[r2SCAN meta-GGA] Zn2Rh3V [P4/mmm]: ρλ product along the least favorable axis = 22.3 ×10⁻¹⁶ Ω m²
[r2SCAN meta-GGA] FePt3 [I4/mmm]: J_s = 0.85 T, spin polarization P at the Fermi energy = -25 %; vs lab value: FePt3 (disordered, Fm-3m): saturation moment per atom 1 μB (disordered by plastic deformation, 24.9 at.% Fe)
[r2SCAN meta-GGA] Pt4La3Ge4 [Immm]: average La Bader charge = 1.65 e, average Pt Bader charge = -1.12 e, average Ge Bader charge = -0.12 e
[r2SCAN meta-GGA] Cu2TmSi2 [I4/mmm]: incompressibility = 129 GPa
[r2SCAN meta-GGA] Ga2Zn15Sr2 [R-3m]: ΔH_f = -0.20 eV atom⁻¹
[r²SCAN+rVV10 shifted to the HSE06 gap] TlPdInCl6 [P312]: calculated absorption threshold measured from the band-gap energy = 0.11 eV, direct absorption onset at α = 10 μm⁻¹ = 3.31 eV, direct absorption coefficient at 589 nm = 0.00 per μm, ideal solar cell efficiency η (thickness L = 0.5 μm, direct absorption) = 8.7 %
[r²SCAN+rVV10 shifted to the HSE06 gap] MgRbAsS3 [P2_1/m]: refractive index in the long-wavelength limit = 2.49, high-frequency dielectric constant ε_∞ = 6.19, index of refraction n for 589 nm light = 2.80, static electronic birefringence = 0.541, birefringence at 589 nm = 0.877, direct absorption onset at α = 1 μm⁻¹ = 2.43 eV
[r2SCAN meta-GGA] Fr2RaZn3F12 [R-3m]: plasma frequency ω_p = 0.98 eV, rms band velocity at the Fermi level = 1.66 ×10⁵ m/s, ρ·λ = 87.5 ×10⁻¹⁶ Ω m², minimum plasma energy ħω_p = 0.18 eV, maximum plasma frequency = 1.20 eV, product of resistivity and electron mean free path along the most favourable axis = 59.1 ×10⁻¹⁶ Ω m²
[r2SCAN meta-GGA] Nb3VMn8 [P1]: C44 = 94.5 GPa, C55 = 87.3 GPa, C66 = 84.7 GPa, C14 = -4.4 GPa, C15 = -3.5 GPa, C16 = -1.6 GPa
[r2SCAN meta-GGA] Zr2CN [C2/c]: DOS at the Fermi level = 0.22 per eV per atom
[r2SCAN meta-GGA] AuAgPt2 [P4mm]: ε_2 at 3 eV excluding the intraband (Drude) term = 11, ε_2 at 5 eV excluding the intraband (Drude) term = 4.9
[r2SCAN meta-GGA] AuPd3Ba4 [Pmm2]: calculated energy band gap = 0.00 eV
[r2SCAN meta-GGA] SnSe2O6 [P2_1/c]: ρ = 4.57 g/cm^3; vs lab value: density 4.68 g/cm³ (β, monoclinic, single crystal, calculated from X-ray cell)
[r2SCAN meta-GGA] SnVNb2 [P4_2/mmc]: 5p orbital population per Sn atom (occupied states) = 3.0, occupied Sn 5p band centre relative to E_F = -3.27 eV
[r2SCAN meta-GGA] PtNi5Sc6 [Cmmm]: ε_1 at 633 nm = -1.4, imaginary part of the dielectric function at 633 nm = 6.7
[r2SCAN meta-GGA] IrP3O9 [Cc]: electron effective mass m* = 5.50 m_0